r²SCAN+rVV10 run on hydroxylated w-ZnO(0001) with a bridging OH coverage of 5.6 nm⁻², Cl atom (bonded to 2 Zn of the surface; accepting an H bond from O) of reacted HCl (split into Cl (on Zn) and H (on O)), 0.92 nm⁻² coverage (remark: the slab has an unscreened polarization field; other products may be lower) finished: shortest bond length Cl-Zn (to the surface) = 2.50 Å, longest bond length Cl-Zn (to the surface) = 2.54 Å, hydrogen-bond length from H to its acceptor (accepted from O) = 2.33 Å, height above the adsorbate-free surface's top heavy atom = 0.6 Å